compound; space group; method; result; experiment
C17H40N8O10; C2; r2SCAN+rVV10; "DOS effective mass md* of the conduction band 4.2 mₑ; NC (300 K) 2.2e+20 cm^-3; ΔE to next CB 0.12 eV; hole mass 34 mₑ; hole DOS effective mass 13 mₑ; valence-band effective DOS at room temperature 1.2e+21 cm^-3"; -
As7In8P; F-43m; r2SCAN+rVV10; "DOS effective mass md* of the conduction band 0.021 mₑ; NC (300 K) 7.4e+16 cm^-3; ΔE to next CB 0.97 eV; hole mass 0.43 mₑ; hole DOS effective mass 1.3 mₑ; valence-band effective DOS at room temperature 3.9e+19 cm^-3"; -
gallium trichloride; C2/m; r2SCAN+rVV10; "DOS effective mass md* of the conduction band 0.63 mₑ; NC (300 K) 1.2e+19 cm^-3; ΔE to next CB 0.20 eV; hole mass 4.1 mₑ; hole DOS effective mass 7.4 mₑ; valence-band effective DOS at room temperature 5e+20 cm^-3"; -
BaCuLaSe2Te; Cmcm; r2SCAN+rVV10; "DOS effective mass md* of the conduction band 0.76 mₑ; NC (300 K) 1.7e+19 cm^-3; ΔE to next CB 0.34 eV; hole mass 0.72 mₑ; hole DOS effective mass 0.99 mₑ; valence-band effective DOS at room temperature 2.5e+19 cm^-3"; -
zinc sulfide; P3m1; r2SCAN; "DOS effective mass md* of the conduction band 0.20 mₑ; NC (300 K) 2.2e+18 cm^-3; ΔE to next CB 0.02 eV; hole mass 1.3 mₑ; hole DOS effective mass 1.9 mₑ; valence-band effective DOS at room temperature 6.4e+19 cm^-3"; ZnS (phase not stated): hole mass = 0.59 m_e
Na2NpO6V; C2/m; r2SCAN; "DOS effective mass md* of the conduction band 3.0 mₑ; NC (300 K) 1.3e+20 cm^-3; separation between the lowest conduction band and the next one of the same spin 0.08 eV; hole mass 8.8 mₑ; hole DOS effective mass 14 mₑ; valence-band effective DOS at room temperature 1.2e+21 cm^-3"; -
Ge2O7Pb2Tl2; P-3m1; r2SCAN; "DOS effective mass md* of the conduction band 0.77 mₑ; NC (300 K) 1.7e+19 cm^-3; ΔE to next CB 1.35 eV; hole mass 2.0 mₑ; hole DOS effective mass 5.2 mₑ; valence-band effective DOS at room temperature 3e+20 cm^-3"; -
C20H22MnN12O4; P-1; r2SCAN+rVV10; "DOS effective mass md* of the conduction band 2.6 mₑ; NC (300 K) 1.1e+20 cm^-3; separation between the lowest conduction band and the next one of the same spin 0.22 eV; opposite-spin CB edge relative to the overall CB minimum 0.01 eV; hole DOS effective mass 14 mₑ; valence-band effective DOS at room temperature 1.3e+21 cm^-3"; -
AsAu2CsSe4; I222; r2SCAN+rVV10; "DOS effective mass md* of the conduction band 1.1 mₑ; NC (300 K) 2.8e+19 cm^-3; ΔE to next CB 1.47 eV; hole mass 0.72 mₑ; hole DOS effective mass 0.87 mₑ; valence-band effective DOS at room temperature 2.1e+19 cm^-3"; -
MgNbO6V; P42nm; r2SCAN; "DOS effective mass md* of the conduction band 5.7 mₑ; NC (300 K) 3.4e+20 cm^-3; ΔE to next CB 0.25 eV; hole mass 2.1 mₑ; hole DOS effective mass 2.3 mₑ; valence-band effective DOS at room temperature 8.5e+19 cm^-3"; -
C14H9ClN2O2S; P-1; r2SCAN+rVV10; "DOS effective mass md* of the conduction band 10 mₑ; NC (300 K) 8.2e+20 cm^-3; ΔE to next CB 0.04 eV; hole mass 21 mₑ; hole DOS effective mass 15 mₑ; valence-band effective DOS at room temperature 1.4e+21 cm^-3"; -
ClTe; C2/m; r2SCAN+rVV10; "DOS effective mass md* of the conduction band 0.78 mₑ; NC (300 K) 1.7e+19 cm^-3; ΔE to next CB 0.53 eV; hole mass 1.6 mₑ; hole DOS effective mass 2.9 mₑ; valence-band effective DOS at room temperature 1.3e+20 cm^-3"; -
CsRbSnTe3; P-1; r2SCAN+rVV10; "DOS effective mass md* of the conduction band 2.0 mₑ; NC (300 K) 7.3e+19 cm^-3; ΔE to next CB 0.39 eV; hole mass 1.2 mₑ; hole DOS effective mass 3.1 mₑ; valence-band effective DOS at room temperature 1.4e+20 cm^-3"; -
C12H8Br2N2O2Os; Pc; r2SCAN+rVV10; "DOS effective mass md* of the conduction band 8.0 mₑ; NC (300 K) 5.7e+20 cm^-3; ΔE to next CB 0.00 eV; hole mass 4.3 mₑ; hole DOS effective mass 5.8 mₑ; valence-band effective DOS at room temperature 3.5e+20 cm^-3"; -
C11H13NO; P21; r2SCAN+rVV10; "DOS effective mass md* of the conduction band 6.8 mₑ; NC (300 K) 4.4e+20 cm^-3; ΔE to next CB 0.00 eV; hole mass 4.9 mₑ; hole DOS effective mass 4.1 mₑ; valence-band effective DOS at room temperature 2.1e+20 cm^-3"; -
CaSe2; C2/c; r2SCAN+rVV10; "DOS effective mass md* of the conduction band 2.5 mₑ; NC (300 K) 1e+20 cm^-3; ΔE to next CB 0.21 eV; hole mass 0.96 mₑ; hole DOS effective mass 2.0 mₑ; valence-band effective DOS at room temperature 7e+19 cm^-3"; -
Cs2HfLa2S6; C2/m; r2SCAN+rVV10; "DOS effective mass md* of the conduction band 0.92 mₑ; NC (300 K) 2.2e+19 cm^-3; ΔE to next CB 0.25 eV; hole mass 2.3 mₑ; hole DOS effective mass 4.6 mₑ; valence-band effective DOS at room temperature 2.5e+20 cm^-3"; -
EuHfO6RaZr; F-43m; r2SCAN; "DOS effective mass md* of the conduction band 0.81 mₑ; NC (300 K) 1.8e+19 cm^-3; separation between the lowest conduction band and the next one of the same spin 0.00 eV; opposite-spin CB edge relative to the overall CB minimum 0.11 eV; hole mass 31 mₑ; hole DOS effective mass 28 mₑ"; -
NbO8RhSr4; Cmmm; r2SCAN; "DOS effective mass md* of the conduction band 1.5 mₑ; NC (300 K) 4.5e+19 cm^-3; ΔE to next CB 0.73 eV; hole mass 1.9 mₑ; hole DOS effective mass 4.2 mₑ; valence-band effective DOS at room temperature 2.1e+20 cm^-3"; -
Ba2F8U; I4/mmm; r2SCAN+U; "DOS effective mass md* of the conduction band 29 mₑ; NC (300 K) 3.8e+21 cm^-3; separation between the lowest conduction band and the next one of the same spin 0.00 eV; opposite-spin CB edge relative to the overall CB minimum 1.09 eV; hole DOS effective mass 28 mₑ; valence-band effective DOS at room temperature 3.8e+21 cm^-3"; -
SrBO2(OH); P21/c; r2SCAN; "DOS effective mass md* of the conduction band 0.51 mₑ; NC (300 K) 9.2e+18 cm^-3; ΔE to next CB 1.18 eV; hole mass 2.8 mₑ; hole DOS effective mass 6.2 mₑ; valence-band effective DOS at room temperature 3.8e+20 cm^-3"; -
FGeSr; R-3m; r2SCAN; "DOS effective mass md* of the conduction band 0.14 mₑ; NC (300 K) 1.4e+18 cm^-3; ΔE to next CB 1.27 eV; hole mass 1.1 mₑ; hole DOS effective mass 2.8 mₑ; valence-band effective DOS at room temperature 1.2e+20 cm^-3"; -
NaFe2Mo3O12; P-1; r2SCAN+U; "DOS effective mass md* of the conduction band 9.7 mₑ; NC (300 K) 7.5e+20 cm^-3; separation between the lowest conduction band and the next one of the same spin 0.01 eV; hole DOS effective mass 17 mₑ; valence-band effective DOS at room temperature 1.7e+21 cm^-3; splitting between the top valence band and the next same-spin band 1.50 eV"; -
Ba2FO3Y; P4/nmm; r2SCAN; "DOS effective mass md* of the conduction band 0.86 mₑ; NC (300 K) 2e+19 cm^-3; ΔE to next CB 0.39 eV; hole mass 1.5 mₑ; hole DOS effective mass 4.2 mₑ; valence-band effective DOS at room temperature 2.2e+20 cm^-3"; -
Br6CrIn2Sr; P-1; r2SCAN+U+rVV10; "DOS effective mass md* of the conduction band 3.7 mₑ; NC (300 K) 1.8e+20 cm^-3; separation between the lowest conduction band and the next one of the same spin 1.05 eV; opposite-spin CB edge relative to the overall CB minimum 1.02 eV; hole mass 2.2 mₑ; hole DOS effective mass 2.8 mₑ"; -
F6MoSr; C2/m; r2SCAN+U; "DOS effective mass md* of the conduction band 7.0 mₑ; NC (300 K) 4.7e+20 cm^-3; separation between the lowest conduction band and the next one of the same spin 1.07 eV; hole DOS effective mass 37 mₑ; valence-band effective DOS at room temperature 5.7e+21 cm^-3; splitting between the top valence band and the next same-spin band 0.00 eV"; -
BiF5Sr; C2/c; r2SCAN; "DOS effective mass md* of the conduction band 3.0 mₑ; NC (300 K) 1.3e+20 cm^-3; ΔE to next CB 0.15 eV; hole mass 2.4 mₑ; hole DOS effective mass 4.3 mₑ; valence-band effective DOS at room temperature 2.3e+20 cm^-3"; -
MnS3Zn2; Cc; r2SCAN; "DOS effective mass md* of the conduction band 0.74 mₑ; NC (300 K) 1.6e+19 cm^-3; separation between the lowest conduction band and the next one of the same spin 0.06 eV; hole mass 1.8 mₑ; hole DOS effective mass 3.2 mₑ; valence-band effective DOS at room temperature 1.4e+20 cm^-3"; -
calcium metaborate(I); -; r2SCAN; "DOS effective mass md* of the conduction band 0.54 mₑ; NC (300 K) 1e+19 cm^-3; ΔE to next CB 0.60 eV; hole mass 3.0 mₑ; hole DOS effective mass 4.5 mₑ; valence-band effective DOS at room temperature 2.4e+20 cm^-3"; -
BaF7P; P-1; r2SCAN; "DOS effective mass md* of the conduction band 0.63 mₑ; NC (300 K) 1.2e+19 cm^-3; ΔE to next CB 0.99 eV; hole mass 3.7 mₑ; hole DOS effective mass 11 mₑ; valence-band effective DOS at room temperature 9.4e+20 cm^-3"; -
TlAgFe2Cl8; R-3; r2SCAN+U+rVV10; "DOS effective mass md* of the conduction band 14 mₑ; NC (300 K) 1.3e+21 cm^-3; separation between the lowest conduction band and the next one of the same spin 0.00 eV; hole mass 14 mₑ; hole DOS effective mass 14 mₑ; valence-band effective DOS at room temperature 1.3e+21 cm^-3"; -
Na3CoF6; P21/c; r2SCAN+U; "DOS effective mass md* of the conduction band 23 mₑ; NC (300 K) 2.8e+21 cm^-3; separation between the lowest conduction band and the next one of the same spin 0.00 eV; hole mass 34 mₑ; hole DOS effective mass 16 mₑ; valence-band effective DOS at room temperature 1.6e+21 cm^-3"; -